Crystal	Case	Method	Remark	e²qQ/h for ²⁵Mg [MHz]	Nuclear quadrupole coupling asymmetry η	net unpaired spin inside the atomic Voronoi polyhedron [electrons]	s contribution to the site's PAW-sphere spin magnetisation [electrons]	Np↑ − Np↓ in the atom's PAW sphere [electrons]	Nd↑ − Nd↓ in the atom's PAW sphere [electrons]
B1 MgO	B-vacancy pair (B_Mg–v_Mg), charge 0, spin 1/2, about Cs symmetry, nucleus: Mg with 6 O at 2.00 to 2.23 Å, 2.23 Å from the atom with the most spin	HSE06	HSE06, which gave the structure, may spread the hole too far	6.02	0.07	0.007	-0.002	0.001	0.003